Calculated properties

RPBE gives Cu in the symmetric tilt Σ3(112)/[1-10] GB of fcc Ir (Γ = 1/0.72 atoms/nm²) (remark: the same calculation in r2SCAN missed its lab check) a segregation energy at the most stable site, relative to a substitutional site in bulk Ir (negative = favorable segregation) of -0.19 eV.

DFT-r2SCAN gives Si at the Ir(111)/β-Si3N4(0001) coincidence interface (A = 1.60 nm² per solute, coincidence lattice of 25:3 surface meshes, azimuthal rotation 30°, Si3N4 strained by 3.2% and 3.2%) (remark: not checked against measurements; an idealized interface, with no sites tried inside the Si3N4) a segregation energy at the most stable site, relative to a substitutional site in bulk Ir (negative = favorable segregation) of -1.14 eV.